DFT results

- CaTiO$_{3}$-based perovskite alloy with 1 Nd on the Ca sublattice and 1 Al on the Ti sublattice per 8 formula units, one special quasirandom structure, stress-free, space group P1: r2SCAN+rVV10 (remark: not checked against measurements) CN_eff(Nd) 8.5, largest neodymium shift from the ideal position 0.16 Å, average Ti–ligand bond length 1.949 Å, min. Ti bond length 1.901 Å, CN_eff(Ti) 6, largest titanium shift from the ideal position 0.05 Å
- monoclinic (P21/c) ZrO2 with Nd on 6.25% of the cation sites and compensating vacancies on 1.56% of the O sites, clamped to the polar phase's (001) plane at -2% biaxial strain, in its own lowest orientation, one quasi-random Zr30Nd2O63 cell: r2SCAN+rVV10 CN_eff(Nd) 6.1, mean bond distance of Nd to its bonded neighbours 2.310 Å, CN_eff(Zr) 6.6, mean bond distance of Zr to its bonded neighbours 2.124 Å, CN_eff(O) 3.3, mean bond distance of O to its bonded neighbours 2.128 Å